First-principles data

Task: estimate the DFT-PBEsol result for the surface step with line direction [1-11] on the (110) plane of ruthenium aluminide (Pm-3m, no. 221) (unreconstructed, monatomic step, from vicinal (5 4 -1), terrace width 10.9 Å) (remark: such dipoles came out smaller than the few measured ones).
Answer: dipole moment per step-edge period μ_step (positive for a work function decrease) 0.089 D

Q: What does DFT-PBEsol give for the open ledge along [11-2] on the (111) surface terminated by the N layer of titanium nitride (Fm-3m, no. 225) (unreconstructed, one layer high, from the vicinal (153) surface with terraces 4.5 Å wide, second lowest-energy edge termination in PBEsol at midway chemical potentials, whose least coordinated atom is N with 2 neighbours, stoichiometric) (remark: such dipoles came out smaller than the few measured ones)?
A: The dipole moment per step-edge period μ_step (positive for a work function decrease) is 0.781 D.

Q: What does r2SCAN+rVV10 on rescaled PBEsol geometries give for the surface step with line direction [001] on the (110) plane of nickel monoaluminide (Pm-3m, no. 221) (stepped (430) surface, terraces 14.2 Å across, non-reconstructed one-layer step, edge termination of second-lowest PBEsol formation energy with chemical potentials halfway between their limits, most undercoordinated atom Ni (8 neighbors), depleted in Al by 0.5 atoms per repeat length relative to bulk and terraces) (remark: such dipoles came out smaller than the few measured ones)?
A: The dipole moment per step-edge period μ_step (positive for a work function decrease) is 0.148 D.